When the Ta_Cd defect in barium cadmium tantalate in P-3m1 is calculated with r²SCAN with HSE06 band edges (remark: further charges may be stable), the PL FWHM (300 K, hole capture, initial charge +2) is 0.67 eV. When the Va_Al^{0} defect in phi-Mn3Al10 (Wyckoff site 6h, x = 0.46, y = 0.91, z = 0.25, aluminum-rich growth) is calculated with r2SCAN meta-GGA (remark: ends as Mn on Al's site beside a vacancy of Mn), the formation enthalpy is 1.42 eV. When Cu migration by the interstitial mechanism in GeO2 (α-quartz, charge +1) is calculated with HSE06 hybrid DFT (remark: this method missed its lab check), the migration energy along the [0 0 1] direction is 0.15 eV. We ran r²SCAN with HSE06 band edges on O vacancy in double perovskite Ba2ScTaO6 in Fm-3m (in the growth that favours it most) (remark: further charges may be stable) and found that its energy of formation for net charge +2 with the electron chemical potential at the VBM is -5.97 eV, its energy of formation for net charge +1 with the electron chemical potential at the VBM is -2.73 eV and its energy of formation for net charge 0 with the electron chemical potential at the VBM is 1.43 eV. When the (100) surface of MgNi2Sn in Fm-3m (ending in half a plane of Ni over MgSn) is calculated with r2SCAN meta-GGA, the surface relaxation Δz of the outer Ni atoms (relative to the slab center, outward positive) is -0.34 Å. When the (10-2) facet of stannous orthophosphate in P2_1/c (outermost layer O, subsurface O and 2 Sn, from the bulk band edges) is calculated with HSE06 hybrid DFT, the valence band maximum below the vacuum level is 6.70 eV. When the Va_Ge^{0} defect in FeAl6Ge2 in P-62m (under germanium-rich conditions) is calculated with r2SCAN meta-GGA, the formation enthalpy is 1.39 eV. When the (01-12) facet of MgZr2 in R-3m (outermost layer a half layer of Mg, subsurface Zr) is calculated with r2SCAN meta-GGA, the surface relaxation Δz of the outer Mg atoms (relative to the slab center, outward positive) is -0.11 Å.